Computed values

[HISS] oxygen vacancy with incorporated nitrogen near the interface between amorphous SiO₂ and the amorphous InGaZnO₄ beneath it, within non-crystalline SiO₂, 0.3 Å from interface no. 1 (remark: one site in one model; a metastable level in HSE06; the defect moves or rebonds away from this site; a nearby site is lower; a lower state of another sort isn't counted; includes a wider rearrangement of the stack; an unsure charge correction; its depth differs with its charge; the same calculation in HSE06 missed its lab check): thermodynamic transition level ε(+4/+3) relative to the valence band maximum of amorphous InGaZnO₄ = 1.90 eV
[HSE06] substitutional gallium (Ga_Hf) near the interface in an amorphous HfO₂-on-InGaZnO₄ stack, both layers amorphous, at a depth of 2.0 Å in amorphous HfO₂ from interface 2, 6-fold coordinated by O (remark: one site in one model; involves a charge at which the stack's own anions bond to each other; not converged with the cell's size; this method missed its lab check): thermodynamic transition level ε(+1/-1) relative to the valence band maximum of amorphous InGaZnO₄ = 1.55 eV, E_C − E_t (+1/-1, a-InGaZnO₄) = 1.07 eV, thermodynamic transition level ε(+1/-1) relative to the valence band maximum of amorphous HfO₂ = 1.08 eV, E_C − E_t (+1/-1, a-HfO₂) = 4.48 eV